Simulation summary

calcium tungstate (space group #88)
functional: r²SCAN+U
high-frequency dielectric constant ε_∞: 3.60
frequency of the lowest-lying optical mode: 84 cm-1
highest phonon frequency at Γ with the non-analytical term correction: 924 cm-1
largest principal refractive index: 1.91
max. principal BEC of W: 4.97 e
experimental value: electronic permittivity = 3.65 (scheelite, in the basal plane)

monoclinic Pt₃Si
functional: phonons alone in r²SCAN, at 300 K
electron λ_mfp (300 K, r2SCAN): 15.9 nm